Computed values

compound & symmetry & system & theory & remark & net magnetic moment μ [μB/atom] \\
\hline
Mn2 Mo1 Ni1 & R$\bar{3}$m, #166 & - & DFT-PBE & - & 0.6 \\
Ca2 O6 Ru1 Ta1 & I4/m, #87 & - & AM05 & - & 0.1 \\
Fe1 Mn1 Pd2 & I$\bar{4}$m2, #119 & - & DFT-PBE & - & 0.2 \\
Fe1 Mn1 Ni6 & P4/mmm, #123 & - & DFT-PBEsol & - & 1.2 \\
Cr6 O12 Re1 & R$\bar{3}$, #148 & - & DFT (r2SCAN) & - & 1.0 \\
Al1 Co1 Cu1 & F$\bar{4}$3m, #216 & ε$_{biax}$ = +0.5% in the (111) plane & DFT-PBEsol & - & 0.2 \\
Al1 Co2 & P$\bar{3}$m1, #164 & - & DFT (r2SCAN) & - & 1.0 \\
MnCo6Pt & P4/mmm & -1% uniaxial strain along [110] & DFT-PBEsol & doubtful & 0.7 \\
S2 Se2 V1 W1 & P3m1, #156 & - & rev-vdW-DF2 & - & 0.1 \\
inverse trirutile Mn$_{2}$TeO$_{6}$ & P4$_{2}$/mnm, #136 & - & DFT-PBEsol & - & 0.7 \\
Fe5Pt2Ni3 & P4/mmm & -0.5% biaxial strain in the (001) plane & WC & - & 1.6 \\
B2 Mn2 Ti1 V1 & Fmm2, #42 & under +4.5% shear between [010] and [100] & DFT-PBEsol & - & 0.1 \\
Co4 Fe1 Mn1 Ni2 & P3m1, #156 & ε$_{biax}$ = -1% in the (0001) plane & WC & - & 1.1 \\
Co1 Fe2 Ni2 Pd3 & Amm2, #38 & - & DFT-PBE & - & 1.3 \\
Ni3Ag & Fm-3m & - & LAK & - & 0.5 \\
Pt1 S2 Se2 V1 & P2/m, #10 & - & r2SCAN+rVV10 & - & 0.2 \\